{"compound": "B diffusion along the coincidence interface of Rh(111) with bcc Ta(110)", "system": "near-coincidence match 6:5, rotated through 19.5°, Ta layer strained in plane by -0.4% and -2.4%", "method": "RPBE", "remark": "the same calculation in r2SCAN missed its lab check; an idealized interface", "interstitial B migration energy along [-101] [eV]": 1.56, "interstitial B migration energy along [1-21] [eV]": 1.63}